Si: the Si(001) surface with 2 F and 2 O added, structure 4f9a40
functional: r²SCAN
energy relative to the starting structure: -1.38 eV

RhGe₂ in Cmce, No. 64
functional: r²SCAN
atomic volume: 16.2 Å³/atom

Mg-doped Al₈Ga₂₈N₃₆
functional: VASP (HSE06 on PBE+U geometries)
trap level above the valence band edge: 0.3839 eV
hole-capture barrier energy: 0.000548 eV
log10 of the capture coefficient for holes: -4.71 cm³/s
temperature of the DLTS peak: 156 K

BaPtSi₃ in I4mm, No. 107
functional: r²SCAN
magnetic moment per atom: 0.00 Bohr magnetons per atom